Task: estimate the the RPA on the volume (on r2SCAN's orbitals) result for Ag₃Cu₃P₂S₈ (space group P1).
Answer: volume by the RPA 19.26 Å³ per atom